Calculated properties

We ran PBEsol on Ir2CuAl (P4mm, No. 99) and found that its formation enthalpy is -0.18 eV per atom.
When TaTiMoP3 (R3, No. 146) is calculated with PBEsol, the formation enthalpy is -1.01 eV per atom.
We ran r2SCAN on KLiSe (P-6m2) and found that its formation enthalpy is -1.35 eV per atom.
We ran AM05 on Sb3Al2N5 (I-4m2, No. 119) (remark: doubtful: it includes the strain energy of another functional's geometry) and found that its formation enthalpy is -0.01 eV per atom.
When Au3TeSe3Br (R3m) is calculated with PET-OMat-S (machine-learned potential), the formation enthalpy is -0.03 eV per atom.
We ran LAK on In2Ga2S3Te (P3m1, No. 156) (remark: doubtful: it includes the strain energy of another functional's geometry) and found that its formation enthalpy is -0.68 eV per atom.
When Ti3RhNi2 (P4/mmm) is calculated with AM05 (remark: doubtful: it includes the strain energy of another functional's geometry), the formation enthalpy is -0.48 eV per atom.
We ran PBEsol on Sn8PbSi (I-4, No. 82) and found that its formation enthalpy is 0.08 eV per atom.
When Ga3AlNAs3 (P3m1) is calculated with PBEsol, the formation enthalpy is -0.16 eV per atom.
When TiMoPd (P4/nmm, No. 129) is calculated with RPA@r2SCAN, the formation enthalpy is -0.41 eV per atom.
When Ta2GeC (R3m, No. 160) is calculated with r2SCAN+rVV10, the formation enthalpy is -0.55 eV per atom.
We ran GAM on ScGaAl2N4 (Pmm2, No. 25) and found that its formation enthalpy is -0.56 eV per atom.